Calculated properties

| crystal | space group | method | remark | result |
|---|---|---|---|---|
| AuCu2PSe4 | I-42m | PBEsol | - | formation energy from the elements -0.07 eV/atom |
| NaMg3ZnPAs2 | #25 | PBEsol | - | conduction-band effective mass 0.39 mₑ |
| Mg2Hg3OTe4 | #160 | r2SCAN | - | average volume per atom 31.0 Å^3/atom |
| Sc6Sn2O | #225 | HSEsol | - | mean density of states in a window of roughly ±0.2 eV centred on E_F 0.870 states/eV per atom |
| KNa2YCl6 | #146 | r2SCAN | without LO-TO splitting | highest phonon wavenumber at q = 0 (without LO–TO splitting) 264 cm-1 |
| Ca2OBrI | #12 | PBEsol | - | conduction-band effective mass 0.86 mₑ |
| TiMoTe4 | #59 | r2SCAN | - | calculated E_g 0.00 eV |
| L12 Ni3Ge | #221 | PBEsol+DMFT | - | largest long-lived d-shell local moment in the paramagnetic state 0.076 μ_B; largest instantaneous d-shell magnetic moment 1.004 μ_B; quasi-particle mass in units of the bare band mass 1.547 |